First-principles data

We ran r2SCAN + dilute-defect thermodynamics with r2SCAN vibrations on a Si_Ni center in dinickel silicide (Ni2Si) in No. 62 (Wyckoff multiplicity 4, site symmetry .m., lowest-energy configuration found) (remark: not checked against measurements) and found that its log10 of the equilibrium defect site fraction (per lattice site) at 400 °C, on-stoichiometry is -17.2, its log10 of the equilibrium defect site fraction (per lattice site) at 400 °C, 0.2 at.% Ni excess is -21.6 and its log10 of the equilibrium defect site fraction (per lattice site) at 400 °C, 0.2 at.% Si excess is -4.2.
When tricarbonyl(trimethylenemethane)ruthenium adsorbed on bare TiN(100) (1.16 nm² cell) is calculated with transition-state theory on rev-vdW-DF2//r2SCAN+rVV10 (remark: not checked against measurements), the molecular desorption activation energy from the local Arrhenius slope at 250 °C is 0.98 eV, the decadic logarithm of the molecular desorption rate constant in s⁻¹ at 150 °C is 7.6, the decadic logarithm of the molecular desorption rate constant in s⁻¹ at 250 °C is 9.9, the decadic logarithm of the molecular desorption rate constant in s⁻¹ at 350 °C is 11.4 and the decadic logarithm of the molecular desorption rate constant in s⁻¹ at 450 °C is 12.4.
We ran r2SCAN meta-GGA on an O atom (bonded to 4 In; 3.22 Å from the defect) at an O vacancy holding one H (charge +1; as H on metal; the missing O was bonded to 3 In; nearest metals In at 1.9 Å, In at 2.2 Å, In at 2.8 Å, In at 3.3 Å and In at 3.6 Å) in a-InGaZnO (In:Ga:Zn = 10:1:1) (remark: such values missed their lab check; a learned potential made the glass) and found that its ¹⁷O QCC (C_Q) is -2.73 MHz and its electric-field-gradient (EFG) asymmetry η is 0.23.
When gaseous WS3 (name: tungsten trisulfide) is calculated with ωB97M-V without VV10//ωB97X-D3(BJ) (remark: not checked against measurements), the static electronic polarizability (α_xx + α_yy + α_zz)/3 is 15.9 Å³.
We ran scalar-relativistic Hartree-Fock on a two-atom system of uncharged Mn and Cd in free space (lowest-energy state found, with respect to the isolated atoms) (remark: not checked against measurements) and found that its interaction energy at a separation of 2.2 Å is 2.580 eV, its interaction energy at a separation of 2.4 Å is 1.567 eV, its interaction energy at a separation of 2.6 Å is 0.909 eV, its interaction energy at a separation of 2.8 Å is 0.554 eV and its interaction energy at a separation of 3 Å is 0.361 eV.
When the V_In–V_O center in IGZO (InGaZnO4) in No. 10 (Ga and Zn ordered in rows, charge 0, spin 1/2, on the In site with 6 O at a mean 2.19 Å and the O site with 3 In and 1 Zn at a mean 2.12 Å, about Cs symmetry, nucleus: In with 6 O at 2.09 to 2.26 Å, 2.22 Å from the atom with the most spin, mean of 2 alike) is calculated with DD-PBE0 on HSE06 geometries, the ¹¹⁵In nuclear quadrupole coupling constant is 155 MHz and the ∫(ρ↑ − ρ↓) dV over the atom's Voronoi cell is -0.005 electrons.
We ran r2SCAN with HSE06 band edges on Pt on Zr's site in ZrO2 in P42/nmc and found that its zero-phonon energy for hole capture at a centre of charge -4 is 3.70 eV, its Franck–Condon relaxation energy on hole trapping by the -4 charge state is 1.64 eV, its mean phonon energy ħω for hole capture at q = -4 is 33 meV, its classical energy barrier for hole capture by multiphonon emission at charge -4 is 0.64 eV and its luminescence band width at 300 K for capture of a hole by the defect with charge -4 is 0.73 eV.
We ran LAK on r2SCAN geometries on an O atom (neighbours Ga at 1.80 Å (which has 3 O), Zn at 1.95 Å (4 O), In at 2.19 Å (6 O); 1.92 Å from the defect) at an O vacancy holding one H (charge 0; as H on metal; the missing O was bonded to 2 In, 1 Ga and 1 Zn; nearest metals Zn at 2.0 Å, In at 2.3 Å, In at 2.3 Å, Ga at 2.3 Å and Ga at 3.3 Å) in a-InGaZnO (In:Ga:Zn = 4:1:1) (remark: a learned potential made the glass; it may ionize in a larger cell; this form is never the stable one in HSE06) and found that its s-projected atomic spin population (PAW sphere) is 0.006 electrons and its p-projected spin density integrated over the atomic PAW sphere is 0.064 electrons.